DFT results

diamond-cubic Ge in Fd-3m, Co on Ge's site, at the measured lattice, charge -2, spin 3/2, about Td symmetry, nucleus: Co with 4 Ge at 2.35 to 2.36 Å, part of the defect and with the most spin by PBEsol on HSE06 geometries (remark: not checked against measurements) → e²Qq/h (⁵⁹Co) 0.00 MHz
amorphous indium gallium zinc oxide with an atomic ratio of In:Ga:Zn = 1:3:6, In atom (with a share of the trapped electrons; neighbours O at 2.18, 2.18, 2.28 and 2.34 Å; nearest metal In at 3.16 Å; 2.04 Å from the defect) at an O vacancy (charge 0; the missing O was bonded to 3 In and 1 Zn; nearest metals In at 2.0 Å, Zn at 2.4 Å, In at 2.5 Å, In at 2.5 Å and In at 3.0 Å) by HSE06 on r²SCAN geometries (remark: such values missed their lab check, which had only other elements; a learned potential made the glass; it may ionize in a larger cell; the sign means little, as η is near 1) → ¹¹⁵In C_Q 194 MHz, asymmetry parameter η of the electric field gradient tensor 0.95
interstitial O defect in the near-interface region of an amorphous SiO2/monolayer MoS2 stack, 0.2 Å into the monolayer MoS2 from interface 1, bonded to 1 S at charge 0, bonded to 1 S at charge -2 by HISS (remark: one site in one model; shallow levels aren't counted) → charge state stable throughout the bandgap of single-layer MoS2 0.00 e
cubic Al2Au in Fm-3m, no. 225, Hf diffusing by the vacancy mechanism, on Al's site, paired with a vacancy of Al by DFT (r2SCAN) (remark: not checked against measurements; activation energies built on it missed their lab check) → barrier to long-range 3D migration 1.09 eV, E_saddle,max (solute hops) − E_min (solute–vacancy pair) 0.82 eV